First-principles data

Q: What does DFT (r2SCAN) give for NiGe(212)/Ge(001) interface with Al substituted for Ge (1.55×10¹⁴ per cm²) (remark: the contact is strongly strained; an idealized interface; this method failed its lab check)?
A: The energy relative to the main interface site (in place of Ge, in the interior of Ge) is 0.93 eV, the energy relative to the main interface site (in place of Ge, in the seventh atomic layer of Ge) is 0.90 eV, the energy relative to the main interface site (in place of Ge, in the third atomic layer of Ge) is 0.54 eV, the energy relative to the main interface site (in place of Ge, in the first atomic layer of Ge) is 0.38 eV, the energy relative to the main interface site (in place of Ge, in the second atomic layer of NiGe) is 0.00 eV and the energy relative to the main interface site (in place of Ge, in the third atomic layer of NiGe) is 0.12 eV.

Q: What does DFT (r2SCAN) give for substitutional Pb on Ge or Si sites at the Si0.5Ge0.5/Si(110) interface (1.19×10¹⁴ per cm²) (remark: the alloy is an ordered stand-in)?
A: The energy relative to the main interface site (in place of Ge, in the interior of Si0.5Ge0.5) is 0.05 eV and the energy relative to the main interface site (in place of Si, in the interior of Si0.5Ge0.5) is 0.02 eV.

Task: estimate the DFT (r2SCAN) result for As in place of Ge or Si at the interface of Si on Si0.75Ge0.25(001) (1.66×10¹⁴ per cm²) (remark: the alloy is an ordered stand-in).
Answer: energy relative to the main interface site (in place of Si, in the first atomic layer of Si) 0.04 eV, energy relative to the main interface site (in place of Si, in the second atomic layer of Si) 0.00 eV and energy relative to the main interface site (in place of Si, in the interior of Si) 0.01 eV

Q: What does hybrid DFT (HSE06) give for TiSi(111)/Si(001) interface with Sn substituted for Si (1.12×10¹⁴ per cm²) (remark: an idealized interface; the same calculation in r2SCAN failed its lab check)?
A: The energy relative to the main interface site (in place of Si, in the interior of Si) is 0.54 eV, the energy relative to the main interface site (in place of Si, in the third atomic layer of Si) is 0.28 eV, the energy relative to the main interface site (in place of Si, in the second atomic layer of Si) is 0.04 eV, the energy relative to the main interface site (in place of Si, in the first atomic layer of Si) is 0.00 eV and the energy relative to the main interface site (in place of Si, in the interior of TiSi) is 1.84 eV.